First-principles data

Within ωB97X-D3(BJ), the transition state for formation of Ta(SiH$_{3}$)F$_{4}$ and SiH$_{3}$F from TaF$_{5}$ and Si$_{2}$H$_{6}$ by homogeneous vapor-phase silylation (on the singlet potential energy surface) is found to have a d(Ta–F) of the breaking bond of 2.19 angstrom, an order of the breaking tantalum-fluorine bond from Mayer analysis of 0.33, a breaking Si-Si bond distance of 2.57 angstrom, a MBO(Si–Si) for the bond being broken of 0.55, a forming Ta–Si bond length of 2.62 angstrom and a Mayer bond order between the bond-forming Ta and Si atoms of 0.67. Within ωB97X-D3(BJ), the metathesis reaction TaF$_{5}$ + BH$_{3}$ → TaHF$_{4}$ + BH$_{2}$F in the gas phase is found to have a Ta–F interatomic distance for the bond that reacts in the first reactant of 1.85 angstrom, a Ta–F Mayer bond order in the first reactant (reacting bond) of 1.07, a Hirshfeld partial charge on the Ta atom of the first reactant of 1.04 e, a bond distance d(B–H) (reactant 2, reacting bond) of 1.20 angstrom, a Mayer bond order (MBO) of the reactive B–H bond in the second reactant of 0.98 and a q(B) (Hirshfeld, second reactant) of 0.18 e. the product complex for the gas-phase ligand-exchange reaction TaF$_{5}$ + AlH$_{3}$ → TaHF$_{4}$ + AlH$_{2}$F (spin multiplicity 1) was studied in ωB97X-D3(BJ), where its tantalum–fluorine distance for the bond that the reaction cleaves equals 2.11 angstrom, its Mayer bond order of the Ta–F bond broken in the reaction equals 0.45, its aluminum–hydrogen distance for the bond that the reaction cleaves equals 4.07 angstrom, its Mayer bond order of the Al–H bond broken in the reaction equals 0.00, its d(Ta–H) for the bond formed by the reaction equals 1.75 angstrom and its Mayer bond index of the Ta-H bond that the reaction creates equals 0.99. the reaction of TaF$_{5}$ with N$_{2}$H$_{4}$ to form Ta(NH$_{2}$NH)F$_{4}$ and HF in the gas phase was studied in ωB97X-D3(BJ), where its Ta–F interatomic distance for the bond that reacts in the first reactant equals 1.85 angstrom, its Ta–F Mayer bond order in the first reactant (reacting bond) equals 1.07, its Hirshfeld partial charge on the Ta atom of the first reactant equals 1.04 e, its bond distance d(H–N) (reactant 2, reacting bond) equals 1.02 angstrom and its Mayer bond order (MBO) of the reactive H–N bond in the second reactant equals 0.99. the transition state for formation of Ta(SiCl$_{3}$)F$_{4}$ and SiCl$_{3}$F from TaF$_{5}$ and Si$_{2}$Cl$_{6}$ by homogeneous vapor-phase silylation (on the singlet potential energy surface) was studied in ωB97X-D3(BJ), where its d(Ta–F) of the breaking bond equals 2.19 angstrom, its order of the breaking tantalum-fluorine bond from Mayer analysis equals 0.32, its breaking Si-Si bond distance equals 2.59 angstrom, its MBO(Si–Si) for the bond being broken equals 0.63, its forming Ta–Si bond length equals 3.12 angstrom and its Mayer bond order between the bond-forming Ta and Si atoms equals 0.17. an intermediate of the gas-phase ligand exchange TaF5 + Al(CH3)2Cl → TaClF4 + Al(CH3)2F (singlet, with both the old and the new bonds) was studied in ωB97X-D3(BJ), where its tantalum–fluorine distance for the bond that the reaction cleaves equals 2.06 angstrom, its Mayer bond order of the Ta–F bond broken in the reaction equals 0.50, its aluminum–chlorine distance for the bond that the reaction cleaves equals 2.33 angstrom, its Mayer bond order of the Al–Cl bond broken in the reaction equals 0.54, its d(Ta–Cl) for the bond formed by the reaction equals 2.51 angstrom and its Mayer bond index of the Ta-Cl bond that the reaction creates equals 0.63. the protolytic cleavage of a ligand from TaF$_{5}$ by (CH$_{3}$)$_{3}$CNH$_{2}$ yielding Ta((CH$_{3}$)$_{3}$CNH)F$_{4}$ and HF in the gas phase was studied in ωB97X-D3(BJ), where its Ta–F interatomic distance for the bond that reacts in the first reactant equals 1.85 angstrom, its Ta–F Mayer bond order in the first reactant (reacting bond) equals 1.07, its Hirshfeld partial charge on the Ta atom of the first reactant equals 1.04 e, its bond distance d(H–N) (reactant 2, reacting bond) equals 1.02 angstrom and its Mayer bond order (MBO) of the reactive H–N bond in the second reactant equals 0.99.